First-principles data

crystal & system & theory & remark & Zn 2p XPS binding energy shift vs. the mean over Zn atoms in the defect-free film [eV] \\
\hline
a-InGaZnO$_4$ cooled at a rate of 270 × 10¹² K/s & Zn atom (neighbours O at 2.06, 2.08, 2.26 and 2.31 Å; H at 1.67 Å; nearest metal Zn at 3.14 Å; 1.67 Å from the defect) at an O vacancy holding two H (charge 0; as two H on metals; the missing O was bonded to 2 In and 2 Zn; nearest metals Zn at 1.8 Å, Zn at 2.0 Å, In at 2.2 Å, Ga at 3.4 Å and Ga at 3.5 Å) & r2SCAN ΔSCF & not checked against measurements; a learned potential made the glass; includes a lasting rearrangement of the glass & 0.28 \\